formula, symmetry, experiment, functional, shear modulus [GPa], Young's modulus [GPa]
AlZr3N2 (aluminum zirconium nitride), "P63/mmc, hexagonal", -, r²SCAN, 123, 300
zinc-blende CdSe, F-43m, "CdSe (F-43m): Young's modulus = 53 GPa (film, on GaSb (211)B substrate, nanoindentation); CdSe (P63mc): shear modulus = 15 GPa (polycrystal, 298 K)", GGA-PBEsol, 15, 42
V-W-Al compound V4W3Al, "Im-3m, cubic", -, r²SCAN, 110, 287
Ba-Pd-Cu compound Ba4Pd3Cu, "Pmm2, orthorhombic", -, r2SCAN+rVV10, 14, 37
Sr2BeSi2O7, P-421m, -, r²SCAN, 63, 160
LiSc4Se5 (lithium scandium selenide), "I4/m, tetragonal", -, r²SCAN, 49, 120
Sr3Rh2Sb3, Cmcm, -, r2SCAN+rVV10, 31, 79
Ag16AuIn15Te24Se8, "P1, triclinic", -, r2SCAN+rVV10, 11, 31